{"formula": "C2H6Ag2N12", "sg": "C2/c", "xc": "r2SCAN+rVV10", "geometric thickness of one layer (without vdW radii) [angstrom]": 8.52, "interlayer d-spacing of the bulk [angstrom]": 9.05, "closest atomic contact between neighboring layers [angstrom]": 2.28}
{"formula": "HfFeP", "sg": "Pnma", "xc": "DFT-r2SCAN", "electronic density of states N(E_F) with SO coupling [per eV per atom]": 0.39, "cohesive energy per atom with spin-orbit coupling (SOC) [eV atom⁻¹]": 5.63}
{"formula": "tetragonal La2MgPt4Si3(001)", "sg": "P-4m2, tetragonal", "case": "outermost layer a half layer of Pt, subsurface MgSi", "xc": "DFT-r2SCAN", "WF [eV]": 3.90}
{"formula": "monoclinic Bi3AsS6(001)", "sg": "P21/m, monoclinic", "case": "outermost layer S, subsurface Bi and S, from the bulk band edges", "xc": "r2SCAN+rVV10", "conduction band minimum below the vacuum level [eV]": 4.83}
{"formula": "hexagonal La3MnGaS7(10-10)", "sg": "P63, hexagonal", "case": "outermost layer a half layer of Mn, subsurface S", "xc": "DFT-r2SCAN", "empty surface state depth below E_C [eV]": 0.14, "isotropic surface stress f (tensile positive) [N/m]": 0.1}
{"formula": "orthorhombic Al2SiO5", "sg": "Pnnm, orthorhombic", "case": "point defect V_Al, reduced coordinates (0, 0, 0.24), position 4e", "xc": "r2SCAN with HSE06 band edges", "triple acceptor level (2-/3-) above E_v [eV]": 4.29, "triple acceptor level (2-/3-) below E_c [eV]": 2.54}
{"formula": "hexagonal WMoSe4", "sg": "P-6m2, hexagonal", "case": "point defect V_Mo", "xc": "DFT-HSE06", "donor level (+/0) above E_v [eV]": 0.03, "donor level (+/0) below E_c [eV]": 1.39, "acceptor level (0/-) above E_v [eV]": 0.37, "acceptor level (0/-) below E_c [eV]": 1.05, "double acceptor level (-/2-) above E_v [eV]": 1.02, "double acceptor level (-/2-) below E_c [eV]": 0.40}
{"formula": "orthorhombic Y3O4Br", "sg": "Cmcm, orthorhombic", "case": "point defect H_i, at the allowed chemical potentials that minimize its formation energy", "xc": "r2SCAN with HSE06 band edges", "remark": "further charges may be stable", "E_form (E_F at midgap) [eV]": 0.56}